First-principles data

## ZrSnS3Se (P1)
hybrid DFT (HSE06) results
average DOS within approximately ±0.4 eV of the Fermi level: 0.042 states/eV per atom

## SnGeIn4Se8 (R3m), neutral In vacancy (6-fold site), 28-atom cell
DFT-PBEsol results
average DOS within approximately ±0.4 eV of the Fermi level: 0.235 states/eV per atom

## trigonal RhKSe2 (P-3m1), (10-10) surface, t_film = 6.6 Å
hybrid DFT (HSE06) results
computed minimum direct band gap: 1.234 eV

## RbCuCl3 (I4/mcm), (100) surface, 14.1 Å film
DFT-PBEsol results
surface energy σ: 0.13 J m-2

## CdZnS2 (Cm), (010) surface, 3.9 Å film
DFT (r2SCAN) results
conduction band minimum below the vacuum level: 3.45 eV

## orthorhombic GaPt3Sr2Si4 (C222), aluminum dopant on a silicon site (Al_Si) (site 1 of 3), on 1 of 12 sublattice sites
DFT-PBEsol results
average DOS within approximately ±0.4 eV of the Fermi level: 0.385 states/eV per atom

## rhombohedral Ni2Se3 (R-3c), (10-11) surface, t_film = 5.0 Å
DFT (r2SCAN) results
surface energy σ: 0.53 J m-2

## ZnGa3Al12 (P4/mmm), neutral N interstitial, 32-atom cell, from the pure elements
DFT-PBEsol results
E_form: -0.58 eV

## Ir4Co6NiPtAl4 (Fmmm)
DFT-PBEsol results
net spin moment: 0.59 Bohr magnetons per atom

## tetragonal InBa3S4Cl (I4/mcm), neutral interstitial oxygen atom (O_i), 36-atom cell, chemical potentials of the pure elements
DFT (r2SCAN) results
E_form: -0.82 eV

## orthorhombic Al2CuIr (Cmme), silicon dopant on an aluminum site (Si_Al) (12-fold site), on 1 of 24 sublattice sites
DFT (LDA) results
average DOS within approximately ±0.4 eV of the Fermi level: 0.143 states/eV per atom

## cubic ZnCuRhHf (F-43m)
r²SCAN+D3(BJ)+SOC results
average DOS within approximately ±0.4 eV of the Fermi level: 0.582 states/eV per atom

## monoclinic AlInSe2 (C2/c)
DFT (r2SCAN) results
smallest interatomic separation: 2.397 angstrom

## tetragonal BaLi2GeO4 (I-42m), gallium dopant on a germanium site (Ga_Ge), doped with 25% gallium
TASK results
net spin magnetic moment per cell: 0.999 Bohr magnetons
maximum local spin moment: 0.135 Bohr magnetons

## cubic Cd3Zr (Pm-3m), neutral cadmium vacancy (V_Cd), Cd-rich limit, 32-atom supercell
PET-OMat-S (machine-learned potential) results
E_form: 1.64 eV

## monoclinic Ga4P3As (Pm), neutral arsenic self-interstitial (As_i), 32-atom cell, chemical potentials of the pure elements
SevenNet-l3i5 (machine-learned potential) results
E_form: 3.00 eV

## Sc5SiSe4 (I4/m)
optB88-vdW results
average DOS within approximately ±0.2 eV of the Fermi level: 0.519 states/eV per atom

## La2Rh3Al (R-3m), neutral La vacancy, 24-atom cell, from the pure elements
DFT (r2SCAN) results
E_form: 2.02 eV

## normal spinel Al2MgO4, zinc dopant on an aluminum site (Zn_Al), on 1 of 16 sublattice sites
hybrid DFT (HSE06) results
remark: doubtful: it includes the strain energy of another functional's geometry
substitution energy E_sub: 7.00 eV

## rhombohedral SnCu2Cl6 (R3)
DD-r²SCANH results
remark: doubtful
computed maximum gap around the Fermi energy: 2.837 eV

## monoclinic AlW5Ta6 (C2/m), rhenium dopant on a tungsten site (Re_W) (site 3 of 3), on 1 of 10 sublattice sites
DFT (r2SCAN) results
cell parameter a: 7.886 angstrom
lattice parameter b: 13.72 angstrom
cell length c: 4.546 angstrom
average nearest-neighbor distance at the 14-coordinate dopant site: 2.974 angstrom
ΔV/V (per-atom volumes): -0.336 %

## hexagonal PdSrSb (P-6m2), (11-20) surface, t_film = 9.1 Å
DFT (r2SCAN) results
electron work function: 3.89 eV

## hexagonal In4Mg6Ca (P-6m2), neutral magnesium vacancy (V_Mg) (11-fold site), 33-atom cell, chemical potentials of the pure elements
SCAN+rVV10 results
remark: doubtful: it includes the strain energy of another functional's geometry
E_form: 1.15 eV

## trigonal MoCs2F6 (P-3m1), potassium dopant on a cesium site (K_Cs), on 1 of 6 sublattice sites
hybrid DFT (HSE06) results
remark: doubtful: the cells may differ in a second way, such as a distortion that only some of them made, so their differences needn't come from the stated change
substitution energy E_sub: 0.10 eV